We ran r2SCAN on ZrWVN2 in Cc and found that its bulk resistivity at room temperature is 59.8 uOhm cm. When Au5InSb in P4/mmm is calculated with r2SCAN, the bulk resistivity at room temperature is 23.4 uOhm cm. We ran r2SCAN on Au3Ag3Sn2 in P-6m2 and found that its bulk resistivity at room temperature is 22.2 uOhm cm. When MoV<sub>5</sub> in Cmmm, orthorhombic is calculated with PBEsol, the bulk resistivity at room temperature is 21.7 uOhm cm. When Sc2TeSe in R-3m is calculated with r2SCAN, the bulk resistivity at room temperature is 72.9 uOhm cm. When Ca2ZnAl6 in C2/m is calculated with PBEsol, the bulk resistivity at room temperature is 18.4 uOhm cm. We ran PBEsol on Ti<sub>6</sub>InSn in P-6m2, hexagonal and found that its bulk resistivity at room temperature is 94.7 uOhm cm. When TiAl<sub>3</sub> (titanium trialuminide) in Pmmm, orthorhombic is calculated with r2SCAN, the bulk resistivity at room temperature is 19.6 uOhm cm. As measured, TiAl3 (phase not stated) has a resistivity of 16.5 μΩ cm (fused sample). We ran r2SCAN on Nb<sub>2</sub>TiAu<sub>2</sub> in I4/mmm, tetragonal and found that its bulk resistivity at room temperature is 47.5 uOhm cm. When Nb6VAl in Pm-3 is calculated with PBEsol, the bulk resistivity at room temperature is 80.0 uOhm cm. When Hf2WPt in Fm-3m is calculated with r2SCAN, the bulk resistivity at room temperature is 13.6 uOhm cm. When MgIn<sub>2</sub> in P-62m, hexagonal is calculated with PBEsol, the bulk resistivity at room temperature is 12.6 uOhm cm. We ran r2SCAN on SrTa<sub>2</sub>Pt<sub>2</sub> in I4/mmm, tetragonal and found that its bulk resistivity at room temperature is 15.7 uOhm cm. When TaNiSi in F-43m, cubic (at 10 GPa) is calculated with r2SCAN, the bulk resistivity at room temperature is 71.7 uOhm cm. We ran PBEsol on TaZrC in P31m, trigonal and found that its bulk resistivity at room temperature is 100.3 uOhm cm. When Sr2Zn3Ge in Pmm2 is calculated with PBEsol, the bulk resistivity at room temperature is 30.9 uOhm cm. We ran PBEsol on V<sub>6</sub>RuMo in P4/mmm, tetragonal and found that its bulk resistivity at room temperature is 9.7 uOhm cm. We ran PBEsol on TiNbAu in P-3m1, trigonal and found that its bulk resistivity at room temperature is 72.7 uOhm cm. When ReRh<sub>3</sub> in P6<sub>3</sub>/mmc, hexagonal is calculated with PBEsol, the bulk resistivity at room temperature is 29.4 uOhm cm. When Zr<sub>2</sub>AlN in R-3m, rhombohedral is calculated with PBEsol, the bulk resistivity at room temperature is 27.3 uOhm cm. We ran PBEsol on CaMgPd<sub>2</sub>Ge<sub>2</sub> in P-3m1, trigonal and found that its bulk resistivity at room temperature is 24.6 uOhm cm. When YNi<sub>3</sub>ZnAl in P2/m, monoclinic (on the lattice of CaNi3ZnAl) is calculated with PBEsol, the bulk resistivity at room temperature is 15.0 uOhm cm. When Ti<sub>2</sub>TaGeSi<sub>5</sub> in C2, monoclinic is calculated with PBEsol, the bulk resistivity at room temperature is 13.1 uOhm cm. We ran PBEsol on YCu<sub>4</sub>Al<sub>2</sub> in I4/mmm, tetragonal and found that its bulk resistivity at room temperature is 14.8 uOhm cm.